crystal	space group	method	remark	formation energy per atom [eV atom⁻¹]	experimental value
Ti$_2$Ru$_2$CN	Imm2	r2SCAN	-	-0.6	-
MgPt$_4$AgSb	P4/mmm	r²SCAN+SOC	-	-0.4	-
Zr$_2$Si	I4/mcm	LDA	-	-0.8	formation enthalpy -50 kcal/mol (CuAl2 type, 298 K)
LaGa$_3$Al$_4$	P4/mmm	r2SCAN	-	-0.3	-
Ag2CdSnSe2Te2	Fmm2	PBEsol	-	-0.2	-
NaSr$_2$InI$_5$Br	P1	PBEsol+D3	doubtful: it includes the strain energy of another functional's geometry	-1.7	-
NiPSe	Pmn21	HSE06	-	-0.3	-
CGe$_3$	P$\bar{4}$m2	WC	-	0.5	-